At the r2SCAN+D4 level, the (201) surface of intermetallic LiCdBi (Pnma, no. 62) shows a vacuum work function of 3.73 eV.
At the r2SCAN meta-GGA level, ScMgCCl (P63mc) shows a magnetic moment per atom of 0.00 μB/atom.
According to r2SCAN meta-GGA, SrIn2GeO6 (Cmc21) has a ρ_calc of 5.71 g/cm³, a signed distance to the hull of all other phases (positive above) of 136 meV/atom and a cohesion energy of 4.82 eV atom⁻¹.
At the r2SCAN meta-GGA level, intermetallic LaNbSn2 (I4/mmm, no. 139) shows a ρ_calc of 7.20 g/cm³, a signed distance to the hull of all other phases (positive above) of 190 meV/atom, a cohesion energy of 4.64 eV atom⁻¹ and a density of states at the Fermi level of 0.88 per eV per atom.
According to r2SCAN meta-GGA, LaZrO2 (P21212) has a magnetic moment per atom of 0.01 μB/atom.
At the DFT (PBEsol) level, the (0001) surface of La2Ru3Ge (lanthanum ruthenium germanide) (R-3m, no. 166) shows a vacuum work function of 2.66 eV.
At the r2SCAN meta-GGA level, copper(I) orthovanadate (Cu3VO4) (I-42m, no. 121) shows a ρ_calc of 5.53 g/cm³, a signed distance to the hull of all other phases (positive above) of 50 meV/atom and a cohesion energy of 4.79 eV atom⁻¹.
According to r2SCAN+rVV10, Ga3Br5 (gallium bromide) (P1, no. 1) has a ρ_calc of 3.98 g/cm³, a signed distance to the hull of all other phases (positive above) of 42 meV/atom and a cohesion energy of 2.81 eV atom⁻¹.
According to the RPA on formation and cohesion (on r2SCAN's orbitals), B2SF4 (C2, no. 5) has an energy of formation from the elements within the RPA of -2.32 eV atom⁻¹ and an E_coh (RPA) of 4.72 eV atom⁻¹.
At the r2SCAN meta-GGA level, intermetallic TaRe (Pm-3m, no. 221) shows an E_f of -0.51 eV atom⁻¹.
According to r2SCAN meta-GGA, MgMn3GeSe2 (P4/nmm) has an E_f of -0.68 eV atom⁻¹.
According to r2SCAN+rVV10, MnTaNb2S6 (Cmcm) has an average volume per atom of 18.1 Å³ per atom.
At the r2SCAN meta-GGA level, intermetallic FeNi2Au (P-1, no. 2) shows an average volume per atom of 12.7 Å³ per atom.
According to r2SCAN+U, CoTiO4 (cobalt titanium oxide) (I4_1md, no. 109) has an E_f of -2.01 eV atom⁻¹.
At the r2SCAN+rVV10 level, Ni3SnTe4 (R-3m) shows an E_f of -0.15 eV atom⁻¹.
At the r2SCAN meta-GGA level, MgHf2Ta2C2 (magnesium hafnium tantalum carbide) (P-3m1, no. 164) shows an average volume per atom of 16.0 Å³ per atom.
At the r2SCAN meta-GGA level, KTi2F7 (potassium titanium fluoride) (I4/mmm, no. 139) shows a largest atom-resolved magnetic moment of 0.64 μB, a spontaneous magnetization of 0.00 T and an energetic preference for ferromagnetism over the lowest-lying alternative ordering of -22 meV per magnetic atom.
According to HSE06 hybrid DFT, SrB2O5H2 (P2_1, no. 4) has a calculated Eg^dir of 7.20 eV.
According to r2SCAN meta-GGA, Nb5Co3 (Im-3m) has a K0 of 185 GPa.
According to r2SCAN+U, Cu3Al2CrO6 (copper aluminum chromium oxide) (C2/m, no. 12) has an E_f of -2.17 eV atom⁻¹.
According to r2SCAN meta-GGA, TlBiO4 (P21/c) has an average volume per atom of 14.2 Å³ per atom.
At the r2SCAN meta-GGA level, GeRu2O6 (P2/c) shows a largest atom-resolved magnetic moment of 0.94 μB and a spontaneous magnetization of 0.00 T.
At the r2SCAN meta-GGA level, the (112) surface of ThMn2GaGe (thorium manganese gallium germanide) (I4mm, no. 107) shows a surface energy per unit area of 1.39 J/m^2.
At the r2SCAN meta-GGA level, TiMnH (titanium manganese hydride) (R3, no. 146) shows an average volume per atom of 11.0 Å³ per atom.
According to r2SCAN meta-GGA, MgReN3 (magnesium rhenium nitride) (Ama2, no. 40) has a calculated Eg^dir of 2.02 eV.
According to r2SCAN meta-GGA, TmSc3O6 (thulium scandium oxide) (Pnma, no. 62) has an average volume per atom of 11.9 Å³ per atom.
At the r2SCAN meta-GGA level, Sr6C (strontium carbide) (P-1, no. 2) (remark: the magnetic order is undecided) shows a magnetic moment per atom of 0.05 μB/atom.
According to r2SCAN meta-GGA, Mn4Si3 (manganese silicide) (I222, no. 23) has a ρ_calc of 5.61 g/cm³, a signed distance to the hull of all other phases (positive above) of 81 meV/atom, a cohesion energy of 4.12 eV atom⁻¹ and a density of states at the Fermi level of 0.48 per eV per atom.
At the r2SCAN+rVV10 level, Zn3Sb2P4 (R-3m) shows a ρ_calc of 4.48 g/cm³, a signed distance to the hull of all other phases (positive above) of 207 meV/atom, a cohesion energy of 2.78 eV atom⁻¹ and a density of states at the Fermi level of 0.22 per eV per atom.
According to r2SCAN meta-GGA, Cs2BaI4 (R-3) has an E_f of -1.90 eV atom⁻¹.
According to a learned potential (on structures that it relaxed and DFT didn't), tetraboron carbide (B4C) (Cm, no. 8) (ion: Li, by: interstitial, directions: 1) has a MLFF-predicted migration energy Em of Li_i along the easiest route of 1.30 eV.
According to r2SCAN+rVV10, BiRh3S6 (bismuth rhodium sulfide) (Pnma, no. 62) has a magnetic moment per atom of 0.00 μB/atom.